DFT (PBEsol) run on hexagonal niobium disilicide finished: enthalpy of formation = -0.66 eV atom⁻¹ [observed: formation enthalpy -32.1 kcal/mol (298 K)]
DFT (PBEsol) run on barium hafnium ruthenium oxide (Ba4Hf3RuO12) [P4/mmm] (remark: doubtful) finished: mean atomic volume = 13.8 Å³/atom
DFT (r2SCAN) run on CuCrO2 [P63/mmc], +1.5% biaxial strain in the (0001) plane, other dimensions held finished: theoretical electronic band gap = 1.68 eV [observed: unstrained CuCrO2 (R-3m): band gap 3.2 eV]
RPA@r²SCAN run on TiNi4In3 intermetallic [I4/mmm] finished: enthalpy of formation = -0.26 eV atom⁻¹